When AlN(10-10), with one OH on each top Al and one H on each top N, after replacing 6.5 OH per nm² by Cl (0.93 nm² supercell) is calculated with r2SCAN+rVV10 (remark: the starting surface has a lower form), the valence band edge of the top half of the slab, referenced to the vacuum level is -7.04 eV and the E_CBM − E_vac for the slab's top half is -2.72 eV.
We ran r2SCAN+rVV10 on a rearranged form of bare β-Si3N4(0001) (1.50 nm² cell) and found that its valence band edge of the top half of the slab, referenced to the vacuum level is -6.38 eV and its E_CBM − E_vac for the slab's top half is -3.11 eV.
When Si(110), with one H on each top Si atom, after adsorbing 4.8 H per nm² (1.25 nm² cell) is calculated with r2SCAN+rVV10 (remark: a rebuilt layer, which a real surface needn't reach; this method missed its lab check on level shifts), the valence band edge of the top half of the slab, referenced to the vacuum level is -4.91 eV and the E_CBM − E_vac for the slab's top half is -3.61 eV.
When aminated monoclinic HfO2(001), with 3.8 bridging NH2 and 3.8 bridging OH per nm², after replacing 2.8 NH2 per nm² by F (1.05 nm² supercell) is calculated with HSE06//r2SCAN+rVV10 (remark: the starting surface has a lower form), the valence band edge of the top half of the slab, referenced to the vacuum level is -7.72 eV and the E_CBM − E_vac for the slab's top half is -2.33 eV.
When a-InGaZnO4 with surface OH (rearranged structure) after OH → Cl exchange at 0.9 sites/nm² (1.16 nm² supercell) is calculated with r2SCAN+rVV10 (remark: one patch of a glass that a learned potential made), the valence band edge of the top half of the slab, referenced to the vacuum level is -7.06 eV and the E_CBM − E_vac for the slab's top half is -4.72 eV.
We ran HSE06//r2SCAN+rVV10 on initially bare anatase TiO2(101), after replacing 1.7 O per nm² by S (1.16 nm² supercell) and found that its valence band edge of the top half of the slab, referenced to the vacuum level is -7.24 eV and its E_CBM − E_vac for the slab's top half is -4.91 eV.
When α-cristobalite SiO2(101) (initially 4.9 F/nm²) after 0.6 (O → 2 F) exchanges per nm² (1.63 nm² supercell) is calculated with HSE06//r2SCAN+rVV10, the valence band edge of the top half of the slab, referenced to the vacuum level is -10.37 eV and the E_CBM − E_vac for the slab's top half is -2.08 eV.
We ran r2SCAN+rVV10 on HCl-modified GaN(0001) (3.8 HCl adsorbed per nm², top Ga initially 75% OH-capped and 25% H2O-capped) (1.05 nm² supercell) (remark: a rebuilt layer, which a real surface needn't reach; the polar slab has an unscreened field; the starting surface has a lower form) and found that its valence band edge of the top half of the slab, referenced to the vacuum level is -7.91 eV and its E_CBM − E_vac for the slab's top half is -4.54 eV.
When a rearranged form of bare β-Ga2O3(010), after replacing 0.7 O per nm² by 2 Cl each (1.37 nm² cell) is calculated with r2SCAN+rVV10 (remark: a rebuilt layer, which a real surface needn't reach), the valence band edge of the top half of the slab, referenced to the vacuum level is -6.83 eV and the E_CBM − E_vac for the slab's top half is -4.67 eV.
We ran r2SCAN+rVV10 on initially clean m-ZrO2(-111) with substitutional S_O at an areal density of 0.8 nm⁻² (1.33 nm² supercell) and found that its valence band edge of the top half of the slab, referenced to the vacuum level is -6.90 eV and its E_CBM − E_vac for the slab's top half is -3.02 eV.
We ran r2SCAN+rVV10 on initially bare Si0.5Ge0.5(100), with buckled dimers (p(2×2)), after adsorbing 4.9 F per nm² (1.23 nm² cell) (remark: a rebuilt layer, which a real surface needn't reach; one random arrangement of the alloy; this method missed its lab check on level shifts) and found that its valence band edge of the top half of the slab, referenced to the vacuum level is -5.89 eV and its E_CBM − E_vac for the slab's top half is -5.42 eV.
We ran HSE06//r2SCAN+rVV10 on a-Al2O3 with surface OH (rearranged structure) after OH → Br exchange at 0.9 sites/nm² (1.11 nm² supercell) (remark: one patch of a glass that a learned potential made) and found that its valence band edge of the top half of the slab, referenced to the vacuum level is -7.05 eV and its E_CBM − E_vac for the slab's top half is -1.75 eV.